Calculations on a single interstitial Zn atom in a-Cu50Zr50 (atom relaxed after insertion at the largest voids, unweighted mean over sites) with PBEsol on r2SCAN geometries (remark: not checked against measurements; a learned potential made the glass; other atoms move most in some hops) yield an E_sol(TS) of the lowest-barrier hop, ref. bulk Zn of 0.69 eV.
Calculations on a single interstitial Y atom in a-Ru46W28N26 (atom relaxed after insertion at the largest voids, unweighted mean over sites) with r²SCAN (remark: this method missed its lab check; a learned potential made the glass; the glass settled further at some sites; an estimate, as the glass settled further at some sites; single hops understate the barrier to diffusion) yield an E_sol(TS) of the lowest-barrier hop, ref. bulk Y of -0.41 eV.
Calculations on an extra Sn atom in amorphous TiB2 (relaxed from the largest voids, mean over sites) with RPBE on r2SCAN geometries (remark: the same calculation in r2SCAN missed its lab check; a learned potential made the glass; an estimate, as the glass settled further at some sites; the glass settled further at some sites; single hops understate the barrier to diffusion) yield an E_sol(TS) of the lowest-barrier hop, ref. bulk Sn of 4.48 eV.
With r²SCAN, we obtain for a single interstitial In atom in a-Ta40W35Si25 (atom relaxed after insertion at the largest voids, unweighted mean over sites) (remark: this method missed its lab check; a learned potential made the glass; some hops end in hardly any well; an estimate, as the glass settled further at some sites; single hops understate the barrier to diffusion) an E_sol(TS) of the lowest-barrier hop, ref. bulk In of 3.72 eV.